- La<sub>4</sub>GeSbS<sub>2</sub> (P2/m): r²SCAN+rVV10 plasma energy 3.16 eV, rms Fermi velocity ⟨v_F²⟩^(1/2) 6.21 ×10⁵ m/s, product of resistivity and mean free path 30.7 ×10⁻¹⁶ Ω m², lowest plasma frequency ω<sub>p</sub> 3.07 eV, maximum plasma frequency 3.23 eV, resistivity–mean free path product along the best axis 29.3 ×10⁻¹⁶ Ω m²
- Heusler MnNi<sub>2</sub>Ge (Fm-3m): r2SCAN meta-GGA plasma energy 6.16 eV, rms Fermi velocity ⟨v_F²⟩^(1/2) 5.80 ×10⁵ m/s, product of resistivity and mean free path 8.17 ×10⁻¹⁶ Ω m², degree of transport spin polarisation 54 %
- Pt<sub>8</sub>IrFe<sub>2</sub> (C2/m): r2SCAN meta-GGA plasma energy 3.59 eV, rms Fermi velocity ⟨v_F²⟩^(1/2) 2.83 ×10⁵ m/s, product of resistivity and mean free path 12.5 ×10⁻¹⁶ Ω m², lowest plasma frequency ω<sub>p</sub> 2.89 eV, maximum plasma frequency 3.97 eV, resistivity–mean free path product along the best axis 9.94 ×10⁻¹⁶ Ω m²
- Y<sub>8</sub>C<sub>3</sub>OS<sub>3</sub> (R-3m): r2SCAN meta-GGA plasma energy 2.87 eV, rms Fermi velocity ⟨v_F²⟩^(1/2) 4.33 ×10⁵ m/s, product of resistivity and mean free path 28.4 ×10⁻¹⁶ Ω m², lowest plasma frequency ω<sub>p</sub> 2.57 eV, maximum plasma frequency 3.01 eV, resistivity–mean free path product along the best axis 25.8 ×10⁻¹⁶ Ω m²
- In<sub>4</sub>Sb<sub>3</sub>Se (I-42m): r²SCAN+rVV10 plasma energy 2.88 eV, rms Fermi velocity ⟨v_F²⟩^(1/2) 6.55 ×10⁵ m/s, product of resistivity and mean free path 39.5 ×10⁻¹⁶ Ω m², lowest plasma frequency ω<sub>p</sub> 2.34 eV, maximum plasma frequency 3.12 eV, resistivity–mean free path product along the best axis 34.7 ×10⁻¹⁶ Ω m²
- Cr2NiB2 (P4/mbm): r2SCAN meta-GGA plasma energy 2.55 eV, rms Fermi velocity ⟨v_F²⟩^(1/2) 1.80 ×10⁵ m/s, product of resistivity and mean free path 14.5 ×10⁻¹⁶ Ω m², lowest plasma frequency ω<sub>p</sub> 2.33 eV, maximum plasma frequency 2.93 eV, resistivity–mean free path product along the best axis 10.4 ×10⁻¹⁶ Ω m²
- PdIr<sub>2</sub>Zr<sub>3</sub> (Cmmm): r2SCAN meta-GGA plasma energy 4.79 eV, rms Fermi velocity ⟨v_F²⟩^(1/2) 4.51 ×10⁵ m/s, product of resistivity and mean free path 10.6 ×10⁻¹⁶ Ω m², lowest plasma frequency ω<sub>p</sub> 4.00 eV, maximum plasma frequency 5.33 eV, resistivity–mean free path product along the best axis 8.25 ×10⁻¹⁶ Ω m²
- AuTi<sub>6</sub>As<sub>2</sub> (P-62m): r2SCAN meta-GGA plasma energy 2.89 eV, rms Fermi velocity ⟨v_F²⟩^(1/2) 2.88 ×10⁵ m/s, product of resistivity and mean free path 17.4 ×10⁻¹⁶ Ω m², lowest plasma frequency ω<sub>p</sub> 1.82 eV, maximum plasma frequency 4.29 eV, resistivity–mean free path product along the best axis 7.65 ×10⁻¹⁶ Ω m²
- AgS (P63/mmc): r2SCAN meta-GGA plasma energy 3.11 eV, rms Fermi velocity ⟨v_F²⟩^(1/2) 5.18 ×10⁵ m/s, product of resistivity and mean free path 26.7 ×10⁻¹⁶ Ω m², lowest plasma frequency ω<sub>p</sub> 1.04 eV, maximum plasma frequency 3.74 eV, resistivity–mean free path product along the best axis 18.6 ×10⁻¹⁶ Ω m²
- Zn<sub>2</sub>Cu<sub>2</sub>La<sub>3</sub>Si<sub>4</sub> (Immm): r2SCAN meta-GGA plasma energy 3.26 eV, rms Fermi velocity ⟨v_F²⟩^(1/2) 4.63 ×10⁵ m/s, product of resistivity and mean free path 22.6 ×10⁻¹⁶ Ω m², lowest plasma frequency ω<sub>p</sub> 2.55 eV, maximum plasma frequency 3.74 eV, resistivity–mean free path product along the best axis 17.6 ×10⁻¹⁶ Ω m²
- GaHgTi<sub>4</sub>N<sub>2</sub> (P-6m2): r2SCAN meta-GGA plasma energy 2.42 eV, rms Fermi velocity ⟨v_F²⟩^(1/2) 2.48 ×10⁵ m/s, product of resistivity and mean free path 25.2 ×10⁻¹⁶ Ω m², lowest plasma frequency ω<sub>p</sub> 1.60 eV, maximum plasma frequency 2.74 eV, resistivity–mean free path product along the best axis 20.3 ×10⁻¹⁶ Ω m²
- In5Bi2 (C2/m): r²SCAN+rVV10 plasma energy 5.93 eV, rms Fermi velocity ⟨v_F²⟩^(1/2) 9.23 ×10⁵ m/s, product of resistivity and mean free path 13.9 ×10⁻¹⁶ Ω m², lowest plasma frequency ω<sub>p</sub> 4.81 eV, maximum plasma frequency 6.48 eV, resistivity–mean free path product along the best axis 12.0 ×10⁻¹⁶ Ω m²